r2SCAN run on an extra Li atom in borosilicate glass with four B to 15 Si, charge 0, mean over cells (remark: not checked against measurements; the glass is a bond-switching model; charge or spin leaves the guest in some cells; a lower path may be missing) finished: barrier to migrate 10 Å from its lowest site = 1.14 eV
r2SCAN run on a-In-Ga-O (cation ratio In:Ga = 2:1), In atom (neighbours O at 2.12, 2.12, 2.16, 2.24, 2.27 and 2.38 Å; nearest metal In at 3.18 Å; 6.56 Å from the defect) at an O vacancy holding one H (charge 0; as H on metal; the missing O was bonded to 2 In and 1 Ga; nearest metals Ga at 1.9 Å, In at 2.2 Å, In at 2.3 Å, In at 3.4 Å and In at 3.5 Å) (remark: a learned potential made the glass; this form is never the stable one in HSE06) finished: net s spin on the atom (in its PAW sphere) = 0.002 electrons, net p spin on the atom (in its PAW sphere) = 0.001 electrons, net d spin on the atom (in its PAW sphere) = 0.001 electrons